NbB2 (space group P6/mmm) (at a pressure of 16 GPa) was studied in GGA-PBEsol, where its DOS near EF (about ±0.2 eV) equals 0.312 states/eV per atom and its mean Fermi speed equals 8.715 10⁵ m/s.